Calculated properties

DFT (r2SCAN) run on NaHgSe (C2/m), (010) surface, 5.4 Å film finished: VBM depth below vacuum = 5.0 eV
HSEsol run on MgCu₂Se₂ (#166), (112̄0) slab, slab thickness = 11.7 Å finished: VBM depth below vacuum = 5.6 eV